First-principles data

TlHfS$_{2}$Cl (P2$_{1}$/m) by DFT (PBEsol) -> bulk modulus 29 GPa
Hg$_{2}$TeO$_{4}$ (P2/c) by MACE-MPA-0+D3(BJ) (machine-learned potential) -> bulk modulus 27 GPa
HfTiSi (Pnma) by DFT (PBEsol) -> bulk modulus 150 GPa
Ca$_{3}$La$_{2}$ (R$\bar{3}$m) by DFT (PBEsol) -> bulk modulus 22 GPa
Ba$_{2}$Zn$_{7}$Al (P$\bar{4}$m2) by HSEsol -> bulk modulus 47 GPa
ordered Hf$_{1.5}$Zr$_{0.5}$Rh (P4/mmm) by PET-OMAD-S (machine-learned potential) -> bulk modulus 135 GPa
CaPbTe$_{2}$ (P4/mmm) by MACE-MPA-0 (machine-learned potential) -> bulk modulus 37 GPa
Y$_{8}$C$_{3}$N (R$\bar{3}$m) by PET-MAD-S 1.6 (machine-learned potential) -> bulk modulus 52 GPa